Calculated properties

clean (001)-oriented monoclinic HfO2 surface, Xe atom (bonded to 2 F) of intact adsorbed XeF2, at a coverage of 0.95/nm²
functional: HSE06 ΔSCF on r²SCAN+rVV10 geometries
remark: its lab check passed, but had no case like this; the surface is metastable, as it has a lower form; at best metastable, as a reacted form is lower; less sure, as electrons probably drifted into a level that the hole pulls down
Xe 3d5/2 binding energy (referenced to the vacuum level of the adsorbate-free surface, calibrated to one measured line): 678.51 eV